Calculated properties

At the RPBE//rev-vdW-DF2 level, the elementary step SiHCl3* → Cl* + SiHCl2* on an Si-terminated MnP-type RhSi(011) slab (lattice setting b < a < c) carrying 12.6 preadsorbed Si per nm² (1.58 nm² surface supercell) (remark: the search may have missed a lower arrangement of the layer; the clean surface's value is doubtful; the saddle is mainly another motion than the bond's breaking; it binds differently on the clean surface) shows a ΔΔE_TS (covered − clean, each vs. gas phase) of 0.49 eV.
At the RPBE//rev-vdW-DF2 level, CH3CHCH2* → CH2CHCH2* + H* on Al/Co-terminated CoAl(110) with 6.6 preadsorbed AlCl per nm² (0.91 nm² surface supercell) (remark: not checked against measurements; an adsorbed state may be short-lived) shows a ΔrE for separately adsorbed species of 0.27 eV.
At the r²SCAN level, polar orthorhombic (Pca21) ZrO2 with Nd on 6.25% of the cation sites and compensating vacancies on 1.56% of the O sites ((111) film at +2% biaxial strain, one quasi-random Zr30Nd2O63 cell, single domain, axis 1 the long one and 3 along the polarization as counted from fluorite) (remark: not checked against measurements) shows a stiffness coefficient C44 of 71 GPa, a stiffness coefficient C55 of 43 GPa and a stiffness coefficient C66 of 78 GPa.
At the binary-encounter-Bethe (BEB) theory on G0W0 levels//ωB97X-D3(BJ) level, gaseous Cu(acac) (name: (acetylacetonato)copper) (remark: not checked against measurements) shows a maximum total EI cross section of 19.8 Å² and an electron energy E_max at peak ionization cross section of 88 eV.
According to HSE06 on r2SCAN geometries, an O atom (bonded to 2 In, 1 Ga and 1 Zn; 2.79 Å from the defect) at two interstitial H from a split H2 (charge 0; as one H on metal and a hydroxyl; the metals nearest to either H are Zn at 1.6 Å, Ga at 2.4 Å, Zn at 2.5 Å, Ga at 2.6 Å and Zn at 2.7 Å) in a-InGaZnO4 at a low density of 5.53 g/cm³ (remark: such values missed their lab check; a learned potential made the glass) has a ¹⁷O C_Q of 1.86 MHz.
At the rev-vdW-DF2 level, SiH3N(CH3)2 adsorbed on Ni-terminated δ-Ni2Si(100) (axes b < a < c) precovered with 22.9 Ni per nm² (1.05 nm² surface supercell) (remark: this method missed its lab check on clean surfaces; a pose with a barely broken bond is lower; an adsorbed state may be short-lived; it may split as it lands) shows a ΔE_ads (negative for stable adsorption) of -2.05 eV.
At the HSE level, an In-on-Hf substitution paired with a F-on-O substitution in monoclinic hafnium dioxide (charge +1, spin 1/2, on the O site with 3 Hf at a mean 2.08 Å, about C1 symmetry, nucleus: O with 3 Hf at 2.04 to 2.19 Å, 2.77 Å from the atom with the most spin) shows an oxygen-17 hyperfine interaction tensor eigenvalue closest to zero of -0.04 MHz, a ¹⁷O principal hyperfine coupling constant (middle by magnitude) of -0.45 MHz, a ¹⁷O principal hyperfine coupling constant (largest in magnitude) of -24.4 MHz and a core-polarisation term of the isotropic ¹⁷O HFCC of 6.70 MHz.
According to HSE06//r2SCAN+rVV10, the reaction OH(surface) + 1/2 Cl2(g) → Cl(surface) + 1/2 O2(g) + 1/2 H2(g) on hydroxylated α-Al2O3(1-102), with 4.1 terminal OH and 4.1 bridging OH per nm², after replacing 8.2 OH per nm² by Cl (surface unit cell of 1.22 nm²) (remark: not checked against measurements; a rebuilt layer, which a real surface needn't reach; the starting surface has a lower form) has a ΔEr averaged over coverage from 0 to this value of 1.89 eV.
At the RPBE level, a 6-atom Au cluster on TiN(111) terminated by a complete F layer at the positions of the next N layer (lowest total energy among the structures sampled, no cluster-surface reaction) (remark: the same calculation in r2SCAN+rVV10 missed its lab check; the intact adatom is only metastable; a larger cell may hold a lower, longer shape; an idealized termination) shows a binding energy per atom relative to isolated adatoms (positive = bound) of 1.61 eV.
At the LAK with a full core hole on r2SCAN geometries level, an O atom (neighbours Ga at 1.94 Å (which has 5 O), Ga at 2.09 Å (5 O), In at 2.17 Å (6 O), In at 2.22 Å (5 O)) in amorphous In-Ga oxide (In:Ga = 2:1) (defect-free, quenched sample 1, 1 eV broadening, energy scale calibrated to ZnO's measured peak) (remark: not checked against measurements; a learned potential made the glass) shows a σ_peak (O K-edge absorption, 1st of 3 peaks) of 1.42 Mb, a σ_peak (O K-edge, 2nd of 3 peaks) of 0.66 Mb and an oxygen K-edge X-ray absorption cross section at peak 3 of 3 of 0.74 Mb.
According to r²SCAN, a Mn-on-Al substitution in rhombohedral lanthanum aluminum oxide (energetically preferred configuration in each charge state) (remark: rough, as the host's stress is far from linear; not checked against measurements) has a ΔV_rel (q = -1, EF = EV) of 13.0 Å3 and a V_rel (q = -1, EF = CBM) of 14.0 Å3.
According to RPBE, P substituting for Si at the Σ3 (112)[1-10] symmetric tilt grain boundary in fluorite CoSi2 (0.96 solute atoms per nm²) (remark: not checked against measurements; the solute's site lies off the boundary plane) has a segregation energy relative to the equivalent site in bulk CoSi2 (negative if bound), most stable site of -0.03 eV.
According to r2SCAN with half a core hole, an O atom (neighbours Ga at 1.84 Å (which has 4 O), Ga at 1.92 Å (5 O), In at 2.08 Å (6 O)) in amorphous In-Ga-Zn oxide (In:Ga:Zn = 3:2:1) (defect-free, quenched sample 3, 1 eV broadening, energy scale calibrated to ZnO's measured peak) (remark: not checked against measurements; a learned potential made the glass) has a σ_peak (O K-edge absorption, 1st of 3 peaks) of 0.93 Mb, a σ_peak (O K-edge, 2nd of 3 peaks) of 1.01 Mb and an oxygen K-edge X-ray absorption cross section at peak 3 of 3 of 0.89 Mb.
According to r2SCAN molecular dynamics, the recoil ejection of Cl from the surface of monolayer MoS2 containing Cl_S substitutional defects at 1.4 nm⁻² (Cl knocked outward at 0° to the surface normal, no atom higher, 3 Cl-Mo bonds to the substrate, 1.40 nm² supercell at 0 K) (remark: not checked against measurements; the fragment may still share charge with the slab where its flight was stopped) has a critical recoil energy of 3.02 eV and an Eth(recoil)/E_removal(frozen atoms) of 1.02.
At the HSE06 ΔSCF level, a Hf atom (bonded to 6 O at 2.07 to 2.53 Å and 1 Hf at 3.24 Å; 1.7 Å from the defect's centre; 1.4 Å into the monoclinic HfO2 from the interface) at an O vacancy (charge 0; 0.7 Å into the monoclinic HfO2 from the interface) in a stack of monoclinic HfO2(001) on amorphous SiO2 (remark: atoms' shifts narrowly missed their lab check; one small model of the interface; the frozen core made Hf's shifts 21% too large in test molecules) shows a defect-induced shift in the Hf 4f binding energy of the same atom of -0.56 eV.
At the PBEsol with a finer k-mesh on r2SCAN+rVV10 geometries level, a shorted metal-ferroelectric-metal structure of Pca2_1 HfO2(001) with Ti-terminated TiN(111) as top and bottom electrodes (8 cation planes thick, rock-salt TiN strained to fit the film, abrupt single-domain model, polarization counted from cubic fluorite, with 1/2 O removed and 1/2 N added for each outermost cation at its top interface) (remark: not checked against measurements) shows an energy difference between polarization states (up minus down) of -0.11 J m⁻².
At the r2SCAN with HSE06 band edges level, an interstitial Mo atom in zirconium orthosilicate [I41/amd] (remark: a lower state may be missing; less sure for a partly filled d or f shell; an unsure finite-size correction; the host's gap may be too narrow) shows a (+5/+6) level relative to the valence band maximum of 0.73 eV, a (+5/+6) level's depth below the conduction band minimum of 5.72 eV, a (+3/+5) level relative to the valence band maximum of 2.08 eV, a (+3/+5) level's depth below the conduction band minimum of 4.37 eV, a (+2/+3) level relative to the valence band maximum of 2.87 eV and a (+2/+3) level's depth below the conduction band minimum of 3.58 eV.
According to optB88-vdW//rev-vdW-DF2, NH2NH on ethylbenzene-modified Mo(321) (1.2 ethylbenzene molecules nm⁻²) (1.67 nm² cell, PhEt: ethylbenzene) (remark: the same calculation in rev-vdW-DF2 missed its lab check on clean surfaces; the clean surface's cell may differ in width) has a weakening of adsorption relative to the clean surface (positive if weaker) of 0.09 eV.
According to RPBE on rescaled r2SCAN geometries, the V_N–C complex in Ti2AlN [P63/mmc] (remark: not checked against measurements; the lowest interstitial has a host atom off its site, which may take a high barrier to reach; in the undisturbed crystal it would dissolve less, bind to vacancies more strongly and perhaps move faster) has a log₁₀ cv for 50% C trapping at 100 °C (cv in vacancies per host atom) of -45.4, a log₁₀ cv for 50% C trapping at 400 °C (cv in vacancies per host atom) of -25.1 and a log₁₀ cv for 50% C trapping at 800 °C (cv in vacancies per host atom) of -15.7.
According to PBEsol at r2SCAN's lattice, an O monovacancy paired with a N-on-O substitution in cuprite (dicopper oxide) (charge -1, Cs but nearly C3v symmetry, local vibrational mode: the 3rd highest of 3) (remark: its lab check passed, but had no case like this; the structure may be metastable in r2SCAN) has a wave number within the harmonic approximation of 680 cm⁻¹.
At the r2SCAN+rVV10 level, the reaction Hf-O + HCl → Hf-Cl + H-O of one molecule with one Hf-O bond in HfAl2O5 glass (at one 3.89 Å bond picked for a low transition state and for a low product, with the attacked Hf bonded to 6 O, and the leaving O to 1 Al and 2 Hf at angles of 64°, 67° and 134° to the bond) (remark: a learned potential made the glass; other bonds change too; the molecule falls apart with no barrier; the attacked bond doesn't fully break; counted from a lower form of the glass) shows a ZPVE contribution to the reaction energy ΔEr (w.r.t. the gas-phase reactant and guest-free glass) of 0.16 eV.
At the r2SCAN+rVV10 level, layered hexagonal (held flat) AlN with Mg on 25% of the cation sites and Zr on 25% of the cation sites, with the dopants confined to every second basal plane (Al24Mg12Zr12N48 cell at its equilibrium lattice parameters) shows a cell volume divided by the number of cation sites of 23.23 Å3 and a ratio of lattice constants c/a of 1.255.
At the r2SCAN ΔSCF on r2SCAN+rVV10 geometries level, a Si atom (in C3H9Si; bonded to 3 C, and to O of the surface) of reacted SiMe3(OMe) (split into C3H9Si (on O) and CH3O (on Zr)) on clean monoclinic ZrO2(-111) surface (adsorbate coverage of 0.75 per nm²) (remark: not checked against measurements; other products may be lower) shows a core-level Si 2p3/2 binding-energy shift (relative to Si bonded to O and 3 C in gaseous SiMe3(OMe)) of -0.30 eV, an initial-state part of the Si 2p3/2 shift (relative to Si bonded to O and 3 C in gaseous SiMe3(OMe)) of 0.84 eV and a final-state (screening) part of the Si 2p3/2 shift (relative to Si bonded to O and 3 C in gaseous SiMe3(OMe)) of -1.14 eV.
According to r²SCAN, Zn at the coincidence-site interface joining Mo(110) to TiN(001) (solute replacing the most open Mo atom, one per 0.84 nm², 12:10 surface-cell coincidence, 26.2° rotation, strain on TiN -1.9% and -4.1%) (remark: not checked against measurements; an idealized interface, with no sites tried inside the TiN) has a segregation energy relative to a substitutional site in bulk Mo (negative = favorable segregation) of -0.12 eV.
At the ωB97X-D3(BJ) level, the reactant complex (RC) for the ligand-exchange reaction InH2(CH3) + BH3 → InH3 + BH2CH3 in the gas phase (multiplicity = 1) shows a boron–carbon distance for the bond that the reaction forms of 3.71 Å and a bond order (Mayer) of the B–C bond formed on going from reactants to products of 0.00.
According to LAK on r2SCAN geometries, GaN (P63mc) with Zr on 1.39% of the Ga sites (6.1×10²⁰ cm⁻³) (periodic array of neutral dopants, at the undoped r2SCAN lattice, no spin-orbit coupling) (remark: not checked against measurements) has a number of conduction electrons per impurity atom of 1.
At the rev-vdW-DF2//r2SCAN+rVV10 level, the reaction O(surface) + 2 HF(g) → 2 F(surface) + H2O(g) on fluorinated anatase TiO2(101), with 5.2 terminal F and 5.2 bridging F per nm², after replacing 2.6 O per nm² by 2 F each (1.16 nm² cell) (remark: not checked against measurements; a rebuilt layer, which a real surface needn't reach) shows a ΔEr averaged over coverage from 0 to this value of -0.68 eV and a mean reaction energy between 1.7 nm⁻² and this coverage of -0.77 eV.
At the LAK on r2SCAN+rVV10 geometries level, 2H-MoS2 (P63/mmc) with Zr on 12.5% of the Mo sites (2.3×10²¹ cm⁻³) (bulk layered crystal, periodic array of neutral dopants, at the undoped r2SCAN+rVV10 lattice, no spin-orbit coupling) (remark: the same calculation in HSE06 missed its lab check) shows a computed change in Eg with doping (host-like valence edge to host-like conduction edge) of -0.220 eV.
According to r²SCAN, interstitial fluorine near the interface between amorphous HfO2 and the underlying amorphous InGaZn4O7 (4.6 Å from interface 1 in a-HfO2, bonded to 2 Hf for q = +1 and to 3 Hf for q = -1) (remark: one site in one model; a metastable level in HSE06; includes a wider rearrangement of the stack; the same calculation in HSE06 missed its lab check) has a trap energy ET − EV for the 0/-1 transition, with respect to the a-InGaZn4O7 valence band of 0.45 eV.
At the transition-state theory on r2SCAN+rVV10 level, one Al adatom at the A step of Ag(111), the step with a square microfacet (remark: this method missed its lab check on barriers; the adatom is metastable, as it's lower once it enters or rearranges the surface; the prefactor is assumed, and may be tenfold off; only a scale, as the barrier is under 3 kT) shows a step-edge exchange rate per path for adatom descent at 25 °C of 1.7e+12 s⁻¹, a step-edge exchange rate per path for adatom descent at 100 °C of 1.9e+12 s⁻¹, a step-edge exchange rate per path for adatom descent at 250 °C of 2.1e+12 s⁻¹ and a step-edge exchange rate per path for adatom descent at 400 °C of 2.2e+12 s⁻¹.
According to r²SCAN, hexagonal AlN (P63mc) with O substituting for 2.78% of the N atoms (1.3×10²¹ cm⁻³) (neutral dopants on a regular lattice, r2SCAN cell of the dopant-free crystal, SOC off) (remark: the same calculation in HSE06 missed its lab check) has an optical effective mass along the c axis (undoped host, rigid bands, same electron concentration) of 0.453 m0 and an optical effective mass perpendicular to the c axis (undoped host, rigid bands, same electron concentration) of 0.523 m0.
At the r²SCAN level, an O atom (bonded to 4 In; 2.32 Å from the defect) at an O vacancy holding one H (charge +1; as H on metal; the missing O was bonded to 4 In; nearest metals In at 2.1 Å, In at 2.3 Å, In at 2.3 Å, In at 2.5 Å and In at 3.1 Å) in a-InGaZnO (In:Ga:Zn = 3:1:1) (remark: such values missed their lab check; a learned potential made the glass) shows a ¹⁷O C_Q of 1.48 MHz and a quadrupole asymmetry parameter η of 0.48.